DFT results

[r2SCAN meta-GGA] ordered In0.25Al0.75As in P-43m, Sn substitutional on As, alloy with an ordered atomic arrangement: tin Bader net charge at a total defect charge of -1 = -1.63 e
[r2SCAN+rVV10] SnF4 surface with (001) orientation, top Sn atom (originally bonded to 6 F) carrying 2 HCOO (the surface has 2 F fewer), 1.65 nm² surface cell: Bader charge of the Sn atom = 2.78 e, total ligand charge from Bader analysis = -1.12 e, outward atomic displacement of Sn = 0.51 Å, d_min(Sn–surface) = 2.05 Å, number of remaining Sn–surface bonds = 4
[r2SCAN meta-GGA] ordered Ga0.75Al0.25P in P-43m, Sn substitutional on P, alloy with an ordered atomic arrangement: tin Bader net charge at a total defect charge of +1 = -0.24 e, tin Bader net charge at a total defect charge of 0 = -0.36 e, tin Bader net charge at a total defect charge of -1 = -0.65 e